First-principles data

ωB97X-D3(BJ) run on gaseous Zn(SiMe3), name: (trimethylsilyl)zinc finished: r(Zn-Si) = 2.522 Å
ωB97X-D3(BJ) run on homogeneous gas-phase silylation step ZnCl2 + SiH2Cl2 → Zn(SiHCl2)Cl + HCl finished: Zn-Si bond length in the first product (bond formed by the reaction) = 2.34 Å, MBO of the newly formed Zn–Si bond in product 1 = 0.92, Hirshfeld charge of Zn in the first product = 0.44 e, length of the new hydrogen–chlorine bond in the second reaction product = 1.28 Å, Mayer bond order of the second product's new hydrogen–chlorine bond = 0.99